DFT results

crystal; symmetry; functional; theoretical energy gap [eV]
VSbO4; I41/amd; HSE06 hybrid DFT; 2.41
hexagonal GeRu2Ti; P63/mmc; HSE06 hybrid DFT; 0.00